Computed values

As4 Pd1 in #14 by r2SCAN meta-GGA => formation energy -0.16 eV/atom
Nb3 S1 in #121 by r2SCAN meta-GGA => field gradient Vzz (S) -1.03 ×10²¹ V/m², field gradient's asymmetry (S) 0.85, quadrupole coupling size (S) 1.73 MHz, highest NQR line (S) 0.961 MHz
Gd5 O12 Ru2 in #12 by r2SCAN meta-GGA => elastic constant (C46) 6.2 GPa
C1 Mg1 N2 in #122 by r2SCAN meta-GGA => bulk over shear modulus 3.52, longitudinal sound speed 6.59 km/s, transverse sound speed 2.99 km/s, mean sound speed 3.37 km/s, Debye temperature 419 K, minimum lattice thermal conductivity 1.2 W/(m K)
Se3 Y4 in #166 by r2SCAN+rVV10 => elastic constant (C11) 117 GPa, elastic constant (C12) 45.9 GPa, elastic constant (C13) 54.1 GPa, elastic constant (C33) 114 GPa, elastic constant (C44) 41.0 GPa, elastic constant (C14) -6.1 GPa
I1 Mo1 Na3 O7 in #2 by r2SCAN meta-GGA => formation energy -1.70 eV/atom
Al2 Cl8 Eu1 in #13 by r2SCAN+rVV10 => magnetisation 0.28 T
Zr3B4 in Immm by r2SCAN meta-GGA => mean interband ε2 from 800 to 2500 nm 22
Ga1 Mg2 Ru1 Sr1 in #123 by r2SCAN meta-GGA => mean Bader charge (Sr) 1.34 e, mean Bader charge (Mg) 1.23 e, mean Bader charge (Ru) -3.41 e, mean Bader charge (Ga) -0.39 e
Pd7 Zn1 in #139 by r2SCAN meta-GGA => volume 14.7 Å³/atom
LaNpBr6 in P-6 by r2SCAN+U => volume 31.3 Å³/atom
Mn2CrS6 in C2/m by r2SCAN+SOC => spin magnetisation 0.57 T
Au4 Y5 Zn1 in #123 by r2SCAN meta-GGA => electrons per atom (filled shells, Y 4d) 2.2, band centre from the Fermi level (filled shells, Y 4d) -2.44 eV, electrons per atom (filled shells, Au 5d) 9.6, band centre from the Fermi level (filled shells, Au 5d) -5.07 eV, electrons per atom (filled shells, Zn 3d) 9.9, band centre from the Fermi level (filled shells, Zn 3d) -7.25 eV
O12 Te1 Y6 in #148 by r2SCAN meta-GGA => energy above hull 0.0 meV/atom, cohesive energy 6.62 eV/atom, density 5.49 g/cm³, formation energy with spin-orbit coupling -3.398 eV/atom
La2Ni3ZnGe4 in P-4m2 by r2SCAN meta-GGA => field gradient Vzz (La) 4.92 ×10²¹ V/m², field gradient's asymmetry (La) 0.60, quadrupole coupling size (La) 24.5 MHz, highest NQR line (La) 5.05 MHz, field gradient Vzz (Zn) -1.92 ×10²¹ V/m², field gradient's asymmetry (Zn) 0.00
F6 Ir1 Rb1 Tl1 in #163 by r2SCAN meta-GGA => hole mass (in the ab plane) 19 m_e
At2 Te2 Th1 in #12 by r2SCAN+rVV10 => formation energy -1.01 eV/atom
C26H30Co2N16O6 in #2 by HSE06 hybrid DFT => theoretical band gap 2.08 eV
Co1 Fe1 La2 in #160 by r2SCAN+rVV10 => mean Bader charge (La) 0.85 e, mean Bader charge (Fe) -0.62 e, mean Bader charge (Co) -1.08 e
B1 In2 P1 Pt6 in #107 by r2SCAN meta-GGA => elastic constant (C11) 293 GPa, elastic constant (C12) 68.6 GPa, elastic constant (C13) 88.6 GPa, elastic constant (C33) 156 GPa, elastic constant (C44) 28.4 GPa, elastic constant (C66) 22.6 GPa
Os1 Re1 Ti2 in #225 by r2SCAN meta-GGA => permittivity at 633 nm (ε1) 15, permittivity at 633 nm (ε2) 27
Cr1 O12 Sc6 in #148 by r2SCAN meta-GGA => mean Bader basin volume (Sc) 8.4 Å³, mean Bader basin volume (Cr) 6.0 Å³, mean Bader basin volume (O) 12.6 Å³
Sr4Ag in Pm-3m by r2SCAN meta-GGA => theoretical band gap 0.00 eV
K1 O6 Sb1 Te1 in #149 by r2SCAN meta-GGA => quadrupole coupling size (O) 6.81 MHz, highest NQR line (O) 1.84 MHz